Computed values

Calculations on Y2AgIn2 (space group C2/m) with DFT-r2SCAN yield a density ρ of 6.70 g/cm3, a decomposition energy (negative if stable) of 22 meV per atom, a cohesive energy (E_coh) of 3.72 eV/atom and a DOS(E_F) of 0.52 per eV per atom.